Re$_3$TaS$_4$Te$_4$ (No. 160) by DFT-r2SCAN => formation energy per atom -0.55 eV per atom
PdFe (P-3m1) by EAM (force field) => Hill shear modulus 47.08 GPa, modulus of elasticity (Hill average) 127.7 GPa, C$_{11}$ 237.2 GPa, C$_{12}$ 145.5 GPa, C$_{13}$ 90.85 GPa, C$_{33}$ 215.8 GPa
InAuK$_2$Cl$_6$ (No. 225) by DFT-PBE => theoretical electronic band gap 0.00 eV
PdCo$_3$Si$_4$ (No. 146), at a pressure of 4 GPa by DFT-r2SCAN => theoretical electronic band gap 0.00 eV
InAlAsBi (No. 156) by MACE-MPA-0 (machine-learned potential) => C$_{44}$ 12.45 GPa, Poisson's ratio (Voigt–Reuss–Hill average) 0.374, polycrystalline longitudinal sound velocity 3.070 km/s, v$_t$ (polycrystal) 1.375 km/s, Debye temperature Θ$_D$ from the average sound velocity 147.3 K
Cu$_2$LiNaSe$_2$ (No. 99) by PW91 (remark: without LO-TO splitting) => highest optical phonon frequency at Γ 251 cm^-1
Fe$_2$BiTiO$_6$ (No. 146), uniaxial strain ε = -0.8% along [0001] by DFT-PBEsol => mean density of states in a window of roughly ±0.2 eV centred on E$_F$ 0.775 states/eV per atom, spin polarization ratio near the Fermi energy 18.64 %, maximum local spin moment 3.529 μ_B, E$_{strain}$ 0.317 meV per atom, longitudinal stress in uniaxial tension (+) or compression (−) -0.876 GPa
BiSbTe$_3$ (No. 160), uniaxial strain ε = -1.5% along [11-20] by SevenNet-0+D3(BJ) (machine-learned potential) => E$_{strain}$ 0.686 meV per atom, longitudinal stress in uniaxial tension (+) or compression (−) -0.455 GPa
Ga$_3$Al$_3$N$_4$As$_2$ (No. 38), at a pressure of 10 GPa by DFT-PBE => volume 13.9 Å3/atom
iron monoselenide (No. 67), -1.2% biaxial strain parallel to (001) by LAK => net magnetic moment μ 0.00 μB per atom
ordered InSe$_{0.75}$S$_{0.25}$ (No. 156), -1.2% biaxial strain parallel to (0001) by PBE+D3(BJ) => length of lattice vector a 3.951 angstrom, c lattice constant 16.63 angstrom, density ρ 5.378 g/cm3, mean nearest-neighbour (NN) spacing 2.619 angstrom, shortest Se–neighbor distance in the first coordination shell 2.640 angstrom, longest Se–X distance (X = first-shell neighbor) 2.643 angstrom
Ni$_3$FeCa$_2$O$_8$ (No. 7) by PBE+U => maximum local spin moment 4.270 μ_B